DFT results

crystal; space group; method; result
Cs4Mg3H10; Cmce; r²SCAN; "5p-projected electron count per Cs site in the occupied bands 6.0; DOS-weighted average of E − E_VBM over occupied Cs 5p states -7.81 eV; 1s-projected electron count per H site in the occupied bands 1.7; DOS-weighted average of E − E_VBM over occupied H 1s states -1.34 eV"
Sr₁₀Mg₅WMo₄O₃₀; P-1; r²SCAN; "5d-projected electron count per W site in the occupied bands 3.1; DOS-weighted average of E − E_VBM over occupied W 5d states -4.19 eV; 4d-projected electron count per Mo site in the occupied bands 3.3; DOS-weighted average of E − E_VBM over occupied Mo 4d states -4.20 eV; 2p-projected electron count per O site in the occupied bands 5.1; DOS-weighted average of E − E_VBM over occupied O 2p states -2.03 eV"